Simulation summary

- wurtzite AlN in P6_3mc, ruthenium-on-aluminum substitution (Ru_Al), spin-polarized, total moment 1 μB at charge state 0 and 2 μB at charge state -1: r²SCAN (remark: the spin is unsure; such values missed their lab check) luminescence band width at 0 K for capture of an electron by the defect with charge 0 0.55 eV, FWHM at 0 K of the luminescence from hole capture by a centre of charge -1 0.53 eV